DFT results

Formula & Space group & System & Functional & Result \\
\hline
MoCo$_2$(10-10) slab & #194 & 12.0-Å-thick slab & EAM (force field) & surface energy 2.21 J/m^2 \\
BaSr$_2$Ga$_2$Si$_2$ & - & film, in (010) orientation,, ~12 Å thick, indexed on the ordered crystal's axes, outermost Ba replaced by Ca & hybrid DFT (HSE06) & calculated bandgap 0.00 eV \\
Ag$_5$Al$_3$ & #115 & Ga atom occupying an Al lattice site (GaAl) (next to 8 Ag and 4 Al), 1 in every 12 substituted & hybrid DFT (HSE06) & N(E) within ~0.4 eV of E$_F$ 0.221 states/eV per atom \\
Sc$_3$Rh$_4$Cu(10-10) slab & #166 & 5.1-Å-thick slab & DFT (PBEsol) & E$_{vac}$ − E$_F$ 3.85 eV \\